hexagonal YPd4Ga6 in No. 187 by r²SCAN => average QTAIM atomic volume of Y 16.5 Å3, average QTAIM atomic volume of Pd 19.7 Å3, average QTAIM atomic volume of Ga 14.8 Å3
orthorhombic La5RhGa2 in No. 55 by r²SCAN => average QTAIM atomic volume of La 26.9 Å3, average QTAIM atomic volume of Rh 32.7 Å3, average QTAIM atomic volume of Ga 34.9 Å3
cubic NbCoNi4 in No. 216 by r²SCAN => average QTAIM atomic volume of Nb 13.0 Å3, average QTAIM atomic volume of Co 12.2 Å3, average QTAIM atomic volume of Ni 11.3 Å3
orthorhombic Rb2GaAlS4 in No. 70 by r²SCAN+rVV10 => average QTAIM atomic volume of Rb 29.3 Å3, average QTAIM atomic volume of Ga 12.3 Å3, average QTAIM atomic volume of Al 4.9 Å3, average QTAIM atomic volume of S 36.5 Å3
TlBeF3 in Pnma by r²SCAN => average QTAIM atomic volume of Tl 29.2 Å3, average QTAIM atomic volume of Be 1.3 Å3, average QTAIM atomic volume of F 15.5 Å3
monoclinic PSe2 in No. 12 by r²SCAN+rVV10 => average QTAIM atomic volume of P 18.7 Å3, average QTAIM atomic volume of Se 26.0 Å3
trigonal Na2PdTeO6 in No. 163 by r²SCAN => average QTAIM atomic volume of Na 8.2 Å3, average QTAIM atomic volume of Pd 10.8 Å3, average QTAIM atomic volume of Te 8.9 Å3, average QTAIM atomic volume of O 14.6 Å3
monoclinic HfNbCoSi2 in No. 12 by r²SCAN => average QTAIM atomic volume of Hf 13.0 Å3, average QTAIM atomic volume of Nb 15.7 Å3, average QTAIM atomic volume of Co 13.3 Å3, average QTAIM atomic volume of Si 16.0 Å3
monoclinic CuS2Cl in No. 14 by r²SCAN+rVV10 => average QTAIM atomic volume of Cu 13.4 Å3, average QTAIM atomic volume of S 22.1 Å3, average QTAIM atomic volume of Cl 27.9 Å3
orthorhombic Pd3Pt3Al2 in No. 47 by r²SCAN => average QTAIM atomic volume of Pd 15.8 Å3, average QTAIM atomic volume of Pt 19.1 Å3, average QTAIM atomic volume of Al 6.0 Å3
Y2ScPtAu2In3 in Amm2 by r²SCAN => average QTAIM atomic volume of Y 15.6 Å3, average QTAIM atomic volume of Sc 12.2 Å3, average QTAIM atomic volume of Pt 25.6 Å3, average QTAIM atomic volume of Au 29.9 Å3, average QTAIM atomic volume of In 22.0 Å3
tetragonal La2AgZn3In4 in No. 115 by r²SCAN => average QTAIM atomic volume of La 25.1 Å3, average QTAIM atomic volume of Ag 23.1 Å3, average QTAIM atomic volume of Zn 19.6 Å3, average QTAIM atomic volume of In 25.1 Å3
C18H14ClN3 in P-1 by r²SCAN+rVV10 => average QTAIM atomic volume of C 10.3 Å3, average QTAIM atomic volume of H 6.4 Å3, average QTAIM atomic volume of N 13.2 Å3, average QTAIM atomic volume of Cl 31.4 Å3
In5GaF8 in I-4 by r²SCAN => average QTAIM atomic volume of In 28.4 Å3, average QTAIM atomic volume of Ga 9.1 Å3, average QTAIM atomic volume of F 15.9 Å3
tetragonal LaCu2GeSi in No. 107 by r²SCAN => average QTAIM atomic volume of La 21.0 Å3, average QTAIM atomic volume of Cu 14.5 Å3, average QTAIM atomic volume of Ge 19.9 Å3, average QTAIM atomic volume of Si 17.9 Å3
hexagonal Y3RhPd2In3 in No. 189 by r²SCAN => average QTAIM atomic volume of Y 16.0 Å3, average QTAIM atomic volume of Rh 22.8 Å3, average QTAIM atomic volume of Pd 27.0 Å3, average QTAIM atomic volume of In 23.2 Å3
rhombohedral Ti4Ni3Rh in No. 166 by r²SCAN => average QTAIM atomic volume of Ti 10.1 Å3, average QTAIM atomic volume of Ni 16.5 Å3, average QTAIM atomic volume of Rh 20.3 Å3
monoclinic MgPdAu in No. 8 by r²SCAN => average QTAIM atomic volume of Mg 5.6 Å3, average QTAIM atomic volume of Pd 21.1 Å3, average QTAIM atomic volume of Au 22.1 Å3
monoclinic Zr4V2In3C3 in No. 15 by r²SCAN => average QTAIM atomic volume of Zr 14.1 Å3, average QTAIM atomic volume of V 11.4 Å3, average QTAIM atomic volume of In 26.3 Å3, average QTAIM atomic volume of C 13.6 Å3
monoclinic BaCuGaP2 in No. 12 by r²SCAN => average QTAIM atomic volume of Ba 28.3 Å3, average QTAIM atomic volume of Cu 13.4 Å3, average QTAIM atomic volume of Ga 14.7 Å3, average QTAIM atomic volume of P 27.4 Å3
monoclinic K5PaO5 in No. 12 by r²SCAN => average QTAIM atomic volume of K 20.0 Å3, average QTAIM atomic volume of Pa 16.9 Å3, average QTAIM atomic volume of O 17.7 Å3
monoclinic C18H16N2 in No. 14 by r²SCAN+rVV10 => average QTAIM atomic volume of C 10.5 Å3, average QTAIM atomic volume of H 6.5 Å3, average QTAIM atomic volume of N 11.3 Å3
In6Ga3Br14 in P3 by r²SCAN+rVV10 => average QTAIM atomic volume of In 30.6 Å3, average QTAIM atomic volume of Ga 13.4 Å3, average QTAIM atomic volume of Br 37.4 Å3
tetragonal CaPt2Zn9 in No. 141 by r²SCAN => average QTAIM atomic volume of Ca 14.5 Å3, average QTAIM atomic volume of Pt 22.2 Å3, average QTAIM atomic volume of Zn 14.6 Å3